* Ta3NbO6 (P-1), +2.4% uniaxial strain along [100]: PET-OMAD-S (machine-learned potential) energy relative to the unstrained structure 5.286 meV/atom, applied uniaxial stress (σ > 0 for tension) 5.347 GPa
* Bi₃NbO₇ (C222₁), biaxial ε_∥ = +2.4%, (010) plane: r²SCAN energy relative to the unstrained structure 10.74 meV/atom, direction-averaged in-plane stress σ_ip (positive for tension) 4.926 GPa